According to DFT-HSE06, a nearest-neighbor V_Zn–Cu_Zn pair in B4 ZnO (charge -2, spin 1/2, about Cs symmetry, nucleus: Zn with 4 O at 1.95 to 1.98 Å, 3.23 Å from the atom with the most spin, mean of 2 alike) (remark: the isotropic part lacks core polarization) has an isotropic hyperfine coupling constant of ⁶⁷Zn of -1.04 MHz and an axial hyperfine parameter b(⁶⁷Zn) (where A∥ = a + 2b) of 0.08 MHz.

At the DD-PBE0 on HSE06 geometries level, a V_In center in ZnGaInO4 [#10] (Ga and Zn ordered in rows, charge -1, spin 1, on the In site with 6 O at a mean 2.19 Å, about C2h symmetry, nucleus: Zn with 5 O at 1.96 to 2.21 Å, 2.02 Å from the atom with the most spin, mean of 2 alike) (remark: this charge is never the stable one; the isotropic part lacks core polarization) shows an isotropic hyperfine coupling constant of ⁶⁷Zn of -8.59 MHz and an axial hyperfine parameter b(⁶⁷Zn) (where A∥ = a + 2b) of 0.96 MHz.

According to DFT-HSE06, a nearest-neighbor V_Si–Zn_Si pair in c-Si (charge -2, spin 1, about C3v symmetry, nucleus: Zn with 3 Si at 2.38 Å, part of the defect, 3.58 Å from the atom with the most spin) (remark: the isotropic part lacks core polarization) has an isotropic hyperfine coupling constant of ⁶⁷Zn of -6.48 MHz and an axial hyperfine parameter b(⁶⁷Zn) (where A∥ = a + 2b) of -0.52 MHz.